Computed values

Within the study of a defect (r²SCAN, against HSE06's band edges), interstitial P (P_i) in tetragonal Ag2CdSnTe4 [I-42m] is found to have an E_form (mid-gap Fermi level, growth conditions favoring the defect) of 2.08 eV and a midgap interstitial formation energy E_form relative to the elemental phase of 2.07 eV.

Within r²SCAN+rVV10, Ca2Mg2As2O [I4/mmm] is found to have a net magnetic moment μ of 0.0 μB/atom.

Within r²SCAN+rVV10, monoclinic Au3SnP7 [P21/m] is found to have a cell volume per atom of 19 Å³/atom.

Within HSE06, tetragonal BaMnPF [P4/nmm] is found to have a calculated min. direct gap of 1.90 eV and a calculated SOC-corrected band gap of 1.88 eV.

monoclinic Na3GdI6 [C2] was studied in r²SCAN+rVV10, where its cell volume per atom equals 38 Å³/atom.

Within r²SCAN+rVV10, a (110) slab of B2 IrAl [Pm-3m] is found to have a surface energy per unit area of 2.3 J/m^2.

orthorhombic Ca2SnS4 [Cmmm] was studied in r²SCAN, where its incompressibility equals 46 GPa.

Within r²SCAN+rVV10, monoclinic Ru2SeS3 [P21] is found to have a heat of formation of -0.7 eV atom⁻¹.

Within r²SCAN+rVV10, a (110) slab of orthorhombic PbGeSe2 [Pmc21] is found to have a surface energy per unit area of 0.4 J/m^2.

A (112) slab of tetragonal La2Ni4GeSb3 [P4mm] (spin polarization neglected) was studied in r²SCAN, where its surface energy per unit area equals 0.9 J/m^2.

Within r²SCAN, hexagonal HoRhIn [P-62m] is found to have a mass per unit volume of 10.20 g/cc, an E_compound − E_competing phases of 7 meV per atom and a D(EF) of 0.58 per eV per atom.

Within r²SCAN, gamma-Au5Zn8 is found to have a mass per unit volume of 12.44 g/cc, an E_compound − E_competing phases of 26 meV per atom, a cohesive energy of the solid of 2.40 eV atom⁻¹ and a D(EF) of 0.12 per eV per atom.

Within r²SCAN, Li3MgAl8 [P3m1] is found to have a mass per unit volume of 1.98 g/cc, an E_compound − E_competing phases of 54 meV per atom, a cohesive energy of the solid of 2.98 eV atom⁻¹ and a D(EF) of 0.35 per eV per atom.

Ga2TeSe2 [Cc] was studied in G0W0 from r²SCAN (with r²SCAN's spin-orbit coupling added), where its calculated G0W0+SOC direct band gap equals 1.53 eV and its smallest vertical gap minus band gap by single-shot GW including spin-orbit effects equals 0.00 eV.

rhombohedral Sc3InS6 [R3] was studied in HSE06, where its calculated energy gap equals 2.4 eV.

Within r²SCAN+rVV10, a (102) slab of tetragonal HgZn3S4 [I-42m] is found to have a surface energy per unit area of 0.6 J/m^2.

Within HSE06, Rb2Mo3O10 [C2/c] is found to have a heat of formation of -2.0 eV atom⁻¹.

triclinic Ni2Pt3 [P-1] was studied in r²SCAN, where its heat of formation equals -0.1 eV atom⁻¹.

Within the study of adsorption in HSE06 (starting from r²SCAN's structures), a (0001) slab of rhombohedral BaCu4As2 [R-3m] is found to have an Ead of H using HSE06 of -0.597 eV, an adsorption energy E_ads of CO calculated with the HSE06 hybrid functional of -0.36 eV and an atomic hydrogen adsorption energy minus CO adsorption energy with the HSE06 hybrid functional of -0.23 eV.

Within r²SCAN, a (110) slab of orthorhombic HfOsSi [Ima2] is found to have a surface energy per unit area of 2.7 J/m^2.

Within r²SCAN, a (001) slab of tetragonal Ba16PrAg8Sc7O32 [I4/mmm] is found to have a surface energy per unit area of 1.2 J/m^2.

Sc3ReO [Cmcm] was studied in r²SCAN, where its heat of formation equals -1.3 eV atom⁻¹.

An Ag-on-Zn substitution (Ag_Zn) in rhombohedral ZnGaPS [R3m] was studied in r²SCAN, against HSE06's band edges, where its acceptor energy level EA measured from the top of the valence band equals 0.52 eV and its deepest defect energy level (above the VBM or below the CBM, whichever is closer) equals 0.52 eV.

monoclinic Sr6Cd2O [P21/c] was studied in r²SCAN+rVV10, where its mass per unit volume equals 4.11 g/cc, its E_compound − E_competing phases equals 58 meV per atom, its cohesive energy of the solid equals 2.68 eV atom⁻¹ and its D(EF) equals 0.71 per eV per atom.